DFT results

With PET-OMat-S (machine-learned potential), we obtain for Y₄BiSbS₃ (P6̄m2, #187) a highest Γ-point phonon frequency of the simulation cell of 320.9 1/cm and an energy relative to the composition-weighted average of Y₄Sb₂S₃ and Y₄Bi₂S₃ in their P6̄m2 forms of 1.201 meV per atom.